DFT results

When lead polonide [Fm-3m] is calculated with the relaxation of a second structure type (r2SCAN), the theoretical change of the functional's gap to the zinc-blende form is -0.25 eV and the change of volume to the zinc-blende form is 37.9 %.

We ran the relaxation of a second structure type (r2SCAN+rVV10) on NaCl-type barium polonide and found that its theoretical change of the functional's gap to the zinc-blende form is 0.57 eV and its change of volume to the zinc-blende form is 36.7 %.

When NaCl-type barium telluride is calculated with the relaxation of a second structure type (r2SCAN), the theoretical change of the functional's gap to the zinc-blende form is 0.94 eV and the change of volume to the zinc-blende form is 36.0 %.